Calculated properties

* hydroxylated (-111) surface of monoclinic ZrO2 with 4.5 bridging OH groups per nm², surface Zr atom (bonded to 6 O, and to N of the adsorbate; 1.2 Å below the adsorbate-free surface's top heavy atom) beside the adsorbed product of the step (O)2Zr(NMe2)2* + H2O → (O)2Zr(NMe2)(OH)* + HNMe2 (earlier: Zr(NMe2)4 binds at O-H and loses NMe2 as HNMe2, then the grafted group loses NMe2 as HNMe2 to another O-H), coverage 0.75 per nm²: r²SCAN ΔSCF on r²SCAN+rVV10 geometries (remark: its lab check passed, but had no case like this; its calibration, in a metal, may not carry over; the product may have lower forms; less sure for a transition metal in a compound) Zr 3d5/2 binding energy (referenced to the vacuum level of the adsorbate-free surface, calibrated to one measured line) 186.11 eV